When OZn2 (Cmc21) is calculated with r2SCAN, the formation enthalpy is -1.05 eV atom⁻¹.